non-crystalline Ga-Zn oxide of metal composition Ga:Zn = 5:1, O atom (bonded to 2 Ga and 1 Zn; 2.66 Å from the defect) at an O vacancy holding one H (charge +1; as H on metal; the missing O was bonded to 3 Ga; nearest metals Ga at 1.9 Å, Ga at 2.0 Å, Ga at 2.3 Å, Ga at 3.4 Å and Ga at 3.4 Å)
functional: DFT-r2SCAN
remark: not checked against measurements; a learned potential made the glass; without the cell's charged background, about 0.2 eV higher per unit of positive charge; with the core hole its sign may differ
O 1s BE shift (initial state only) vs. mean O BE of the defect-free film: 0.13 eV
O 1s BE shift (initial state only, same atom, defective minus pristine): -0.04 eV

single Sn impurity in organosilicate low-k glass (SiCOH) with one methyl group for each three Si, charge +1 e, most stable site in each amorphous cell, cell-averaged
functional: DFT-r2SCAN
remark: the glass is a bond-switching model
net atomic charge of Sn from Bader analysis: 0.85 e
total spin magnetic moment: 1 Bohr magnetons

Ti (P63/mmc), Ru migration by the vacancy mechanism, on Ti's site, paired with a vacancy of Ti
functional: optB86b-vdW on r2SCAN geometries
remark: the same calculation in r2SCAN missed its lab check on differences between solutes; a lower path may be missing
activation energy for diffusion including vacancy formation, thermal equilibrium vacancies: 2.60 eV
Ea for diffusion at constant cv: 0.42 eV

amorphous 1:2:1 indium-gallium-zinc oxide, Ga atom (bonded to 4 O; 3.49 Å from the defect) at an O vacancy holding one H (charge -1; as H on metal; the missing O was bonded to 1 In, 1 Ga and 1 Zn; nearest metals Ga at 1.8 Å, Zn at 2.1 Å, In at 2.6 Å, Zn at 3.0 Å and Ga at 3.2 Å)
functional: LAK on r2SCAN geometries
remark: such values missed their lab check; a learned potential made the glass; it may ionize in a larger cell; metals trap two of the electrons, and in HSE06 such forms are almost never as stable as charge +1
⁷¹Ga QCC (C_Q): 22.2 MHz

antipolar o-HfO₂ (Pbca) with 6.25% of cation sites occupied by Al and 6.25% by P, unstressed, disorder represented by a single Hf₂₈Al₂P₂O₆₄ quasirandom cell
functional: r2SCAN+rVV10
V/N_cation: 32.54 Å3

HfO2 (Pca21), Lu on Hf's site, charge 0, spin 1/2, about C1 symmetry, nucleus: Hf with 7 O at 2.09 to 2.22 Å, 2.12 Å from the atom with the most spin
functional: DD-PBE0 on HSE06 geometries
remark: a lower, rearranged state exists; the defect's images may have set the spin's place; the electron may be partly the host's own; the isotropic part lacks core polarization
isotropic component of the ¹⁷⁷Hf hyperfine tensor: -14.6 MHz
dipolar ¹⁷⁷Hf hyperfine coupling constant T (A∥ = a_iso + 2T): -0.45 MHz

Si₂H₆* dissociation into SiH₃SiH₂* and H* on Si-terminated TaSi₂(101̄2) with 15.7 preadsorbed F atoms per nm², surface cell area 1.53 nm²
functional: RPBE//rev-vdW-DF2
remark: the layer has a lower arrangement that the search missed; the surface itself rearranges; counts from the reactant's rearranged layer; the search may have missed a lower arrangement of the layer; may include a further rebuilding of the surface; it binds differently on the clean surface; the clean surface's value is doubtful
TS energy shift, covered minus clean surface, gas-referenced: 1.53 eV

W_3 cluster on the clean IrO₂(110) surface, energetically best arrangement flat on the substrate
functional: r2SCAN+rVV10
remark: may include a change of the surface itself; the thin slab distorts
smallest W-W separation within the cluster: 2.31 Å
d_min(O_surf): 1.95 Å
Bader charge transfer from the cluster to the support (positive when the cluster loses electrons): 3.61 e
cluster net spin magnetic moment from Hirshfeld analysis: 1.7 Bohr magnetons
energy to detach the cluster from the support with its shape held frozen (positive if bound): 15.60 eV

amorphous 3:2:1 indium-gallium-zinc oxide, Ga atom (bonded to 4 O; 3.51 Å from the defect) at interstitial H (charge +1; as a hydroxyl; nearest metals Zn at 2.4 Å, In at 2.6 Å, Zn at 2.8 Å, Ga at 3.2 Å and Ga at 3.4 Å)
functional: LAK on r2SCAN geometries
remark: such values missed their lab check; a learned potential made the glass
⁷¹Ga QCC (C_Q): 23.0 MHz

hydroxylated β-Ga2O3(010), with 5.8 terminal OH and 5.8 bridging OH per nm², surface O atom (bonded to 2 Ga, and to Zr of the adsorbate; 1.6 Å below the adsorbate-free surface's top heavy atom) beside the adsorbed product of the step O-H* + Zr(NMe2)4 → O-Zr(NMe2)3* + HNMe2, coverage 0.73 per nm²
functional: r2SCAN+rVV10
remark: the product may have lower forms
smallest bond length d(O–Ga): 1.82 Å
distance from O to its farthest bonded Ga neighbor: 1.97 Å
r(O_surf–Zr_ads): 2.18 Å

β-Si₃N₄(0001) slab terminated by 6.0 OH and 6.0 NH per square nanometer of surface, Si atom (bonded to 3 Cl and Si) of intact adsorbed Si2Cl6, θ = 0.67 nm⁻²
functional: r2SCAN on r2SCAN+rVV10 geometries
remark: the surface is metastable, as it has a lower form; partly dissociated, with a bond stretched by over 18%; a bond of the surface opens
Bader effective charge of silicon in the ground state: 2.19 e
Bader charge on Si in the core-hole state, including the charge of the hole: 1.40 e
number of electrons gained by the adsorbate on core-hole formation from Bader analysis, which overestimates the charge transfer: 0.10

SiO₂ on the {0001} faces of 4H-SiC, Si vacancy (charge +2; 5.8 Å into the 4H-SiC from the interface at the Si face (0001) of 4H-SiC; nearest its centre are C at 0.5 Å, C at 1.6 Å and C at 1.6 Å) in a stack
functional: PBEsol on HSE06 geometries
remark: atoms' shifts narrowly missed their lab check; one small model of the interface; atoms move off their sites
defect-induced C 1s core-level binding-energy shift without final-state effects, for an individual atom 0.5 Å from the defect centre: 3.96 eV
defect-induced initial-state C 1s binding-energy shift averaged over 2 atoms 1.6 Å from the defect center (lower-valued of 2 site types at that distance): 1.85 eV
initial-state C 1s BE shift due to the defect for the atom with the higher of 2 distinct values 1.6 Å from its center: 1.93 eV
defect-induced Si 2p core-level binding-energy shift without final-state effects, for an individual atom 2.8 Å from the defect centre: 1.24 eV
defect-induced initial-state Si 2p binding-energy shift averaged over 2 atoms 3.0 Å from the defect center (lower-valued of 2 site types at that distance): 0.79 eV
defect-induced ΔEB(Si 2p) (initial state, averaged over 2 atoms 3.0 Å from the defect center, higher of 2 distinct values there): 0.94 eV

non-crystalline In-Zn oxide of metal composition In:Zn = 1:3, Zn atom (bonded to 5 O at 2.01 to 2.30 Å), sample 6, generated by quenching, no defect introduced
functional: HSE06 on r2SCAN geometries
remark: such values missed their lab check; a learned potential made the glass
C_Q(⁶⁷Zn): -14.7 MHz

Ti₂AlN (P6₃/mmc), lithium diffusion by exchange with a vacancy, substituting for Al, as a complex with a vacant Al site
functional: PBEsol on r2SCAN geometries
remark: the same calculation in r2SCAN missed its lab check
Ea for diffusion at constant cv: 0.87 eV

cassiterite (SnO₂), gallium–hydrogen defect pair (Ga_Sn–Hᵢ), charge +1, spin 1/2, about C1 symmetry, nucleus: Sn with 6 O at 2.03 to 2.22 Å, 4.9 Å from the atom with the most spin
functional: DFT-HSE06
Voronoi atomic spin population ρ: 0.000 electrons

an O vacancy with 2 N in place of 2 O beside it near the interface of amorphous Al2O3 on amorphous InGaZnO4, 0.4 Å into the amorphous Al2O3 from interface 2
functional: DFT-HSE06
remark: one site in one model; involves a charge at which two N have bonded as N2 or its anion; this method missed its lab check
Fermi-contact term A_iso for N-14, atom of highest spin density, q = +5: 24.9 MHz

cubic diamond (C), aluminum–boron defect pair (Al_C–B_C), charge +1, spin 1/2, about Cs symmetry, nucleus: B with 3 C at 1.53 Å and 1 Al at 1.92 Å, part of the defect, 3.13 Å from the atom with the most spin
functional: PBEsol on HSE06 geometries
remark: probably depends on the cell's size
¹¹B isotropic HFCC: -2.25 MHz
¹¹B anisotropic hyperfine constant b (A∥ = a + 2b): 0.84 MHz
nuclear quadrupole coupling constant of ¹¹B: 3.93 MHz
Voronoi atomic spin population ρ: 0.005 electrons

(101)-oriented alpha-cristobalite SiO₂ with 4.9 Q3 Si-OH surface sites per nm², band of the Si-O stretch of OH bonded to Si (mixed with the bend of OH bonded to Si; motion of the slab's own bonds; 5 modes per cell) at the reacting site before the step O-H* + Ru(EtCp)(dmpd) → O-Ru(EtCp)* + Hdmpd (dmpd = 2,4-dimethylpentadienyl), cell area 1.6 nm²
functional: rev-vdW-DF2
remark: not checked against measurements
surface-normal component of the infrared intensity per cell: 320 km/mol

Al₂SiO₅ in non-crystalline form, reaction Si-O + HCl → Si-Cl + H-O of one molecule with one Si-O bond, at one 1.59 Å bond picked as typical, with the attacked Si bonded to 4 O, and the leaving O to 1 Si and 1 Al at an angle of 143° to the bond, before the molecule comes
functional: r2SCAN+rVV10
remark: a learned potential made the glass
Bader charge on Si at the site of attack: 3.26 e
net atomic charge of the leaving O from Bader analysis: -1.62 e

magnesium and tungsten co-doped GaN, rocksalt phase, at 6.25% and 2.08% of the cation sites, respectively, unstressed, disorder represented by a single Ga₄₄Mg₃WN₄₈ quasirandom cell
functional: DFT (LDA)
remark: the same calculation in r2SCAN+rVV10 missed its lab check
energy referenced to the wurtzite polymorph: 740.6 meV per formula unit

surface Co(CO)₃(NO) splitting into Co(CO)₂(NO) and CO, all adsorbed, on Co/Si-terminated CoSi(100) precovered with 3.4 CO per nm², surface cell area 1.17 nm²
functional: harmonic transition-state theory on rev-vdW-DF2
remark: this method missed its lab check on clean surfaces' barriers; no saddle, as the path falls straight to the products; may be too fast, as any rise to the separated fragments isn't counted; further bonds break past the saddle
log10 of the unblocked reaction probability per gas-surface encounter at 300 °C (no blocking by the layer): 0.0

Ta₂AlC (P6₃/mmc), migration of the zinc interstitial
functional: PBEsol on r2SCAN geometries
remark: not checked against measurements
activation energy for migration within the (001) plane: 0.53 eV
upper limit on the migration energy for diffusion in all three dimensions: 8.71 eV
highest saddle-point energy along the Zn diffusion path relative to bulk Zn: 1.92 eV

TiSi₂ (Cmcm), tin diffusion by exchange with a vacancy, substituting for Si, with an Si vacancy partner, cell setting a < c < b
functional: RPBE on r2SCAN geometries
remark: not checked against measurements; activation energies built on it missed their lab check
migration energy along [100]: 0.79 eV
upper-bound migration barrier for diffusion in the (010) plane: 0.80 eV
upper limit on the migration energy for diffusion in all three dimensions: 2.23 eV
maximum saddle-point energy of the dopant-moving jumps, with the lowest dopant–vacancy pair as zero: 0.29 eV

zircon-type HfSiO₄, nitrogen–phosphorus defect pair (N_O–P_Si), charge -1, spin 1/2, about C1 symmetry, nucleus: Si with 4 O at 1.61 to 1.63 Å, 3.65 Å from the atom with the most spin
functional: DFT-HSE06
remark: this charge is never the stable one; the isotropic part lacks core polarization
²⁹Si isotropic hyperfine coupling constant: -0.71 MHz
anisotropic ²⁹Si hyperfine constant b (A∥ = a + 2b): -1.00 MHz

slab model of the orthorhombic Pca21 Hf₀.₅Zr₀.₅O₂ (010) surface (free-standing, 6 cation layers), polar axis c, Hf and Zr in alternate planes, 2×1 cell, bare, doped with 1 Sr for Hf and 1 O vacancy per 53 Å² cell, dopants in the outermost cation layer
functional: r2SCAN on r2SCAN+rVV10 geometries
remark: the same calculation in r2SCAN+rVV10 missed its lab check; includes a lasting rearrangement of the host with the dopants in the middle; includes a rearrangement of a face with the dopants in the middle
E_seg relative to the middle of the film (negative means favorable): -1.201 eV per Sr

H-terminated Si(111) with 5.2 H per nm² replaced by F, one impact of a neutral 25 eV Ar atom, incidence normal to the surface, impact site 0.1 Å from the uppermost Si atom, passing 0.10 Å from H sitting 1.5 Å above the top and 0.10 Å from Si sitting at the top, target at 0 K
functional: r2SCAN+rVV10 on r2SCAN geometries
remark: not checked against measurements; one trajectory, not a mean
net energy change of the relaxed slab plus any departed species at rest, relative to the pristine slab and the free projectile: 9.08 eV

tetragonal SrTiO3 (I4/mcm), Re on Ti's site, charge +2, spin 1/2, about C1 symmetry
functional: r2SCAN on HSE06 geometries
remark: some of the distortion may be the host's own
total oxygen spin population: 0.29 electrons
total rhenium spin population: 0.60 electrons
total strontium spin population: 0.01 electrons
total titanium spin population: 0.11 electrons

Si(OEt)4 adsorbed on bare GaAs(110), adsorbed as the whole molecule, 0.74 per square nanometre
functional: r2SCAN+rVV10
surface deformation energy: 0.32 eV
adsorbate preparation energy: 0.38 eV
interaction energy of the deformed adsorbate and surface: -2.01 eV
non-local van der Waals contribution to the adsorption energy: -0.70 eV

otherwise hydrogen-covered (110) surface of silicon, reaction Ge2H5* + H* → GeH2* + GeH4(g) (elimination from an adsorbed fragment; the group's GeH3 leaves with the other site's H, and its Ge atom bonds to that site) at two bonded surface atoms (Ge-Ge2H5 and Ge-H), 1.25 nm² supercell
functional: transition-state theory on HSE06-D3(BJ)//r2SCAN+rVV10 with a CCSD(T) cluster correction
remark: not checked against measurements; the saddle may be that of another motion; this method's largest rise lies between other states
log_10 of the elementary rate constant k in s⁻¹ for passage over the barrier at T = 400 °C: -3.0
log_10 of the elementary rate constant k in s⁻¹ for passage over the barrier at T = 600 °C: 1.0
log_10 of the elementary rate constant k in s⁻¹ for passage over the barrier at T = 800 °C: 3.6
log_10 of the elementary rate constant k in s⁻¹ for passage over the barrier at T = 1000 °C: 5.3

reactant complex (RC) for the ligand-exchange reaction Al(C₂H₅)(CH₃)Cl + Zn(C₂H₅)₂ → Al(C₂H₅)₂Cl + Zn(C₂H₅)(CH₃) in the gas phase, singlet spin state
functional: PBE0-D3(BJ)//ωB97X-D3(BJ)
remark: not checked against measurements
ΔH_298 with respect to the isolated reactants: -74.4 kJ mol⁻¹

amorphous In-Zn oxide (In:Zn = 5:1), O atom (bonded to 4 In; 2.77 Å from the defect) at an O vacancy (charge +2; the missing O was bonded to 3 In and 1 Zn; nearest metals In at 2.2 Å, In at 2.3 Å, Zn at 2.7 Å, In at 2.7 Å and In at 3.4 Å)
functional: HSE06 on r2SCAN geometries
remark: such values missed their lab check; a learned potential made the glass
C_Q(¹⁷O): -3.02 MHz

gaseous WCl2(OH), name: dichloro(hydroxo)tungsten
functional: binary-encounter-Bethe (BEB) theory on G0W0 levels//ωB97X-D3(BJ)
remark: not checked against measurements
total EI cross section (70 eV): 14.4 Å²
total EI cross section (100 eV): 13.9 Å²
total EI cross section (200 eV): 11.0 Å²
total EI cross section (500 eV): 6.42 Å²
total EI cross section (1000 eV): 3.88 Å²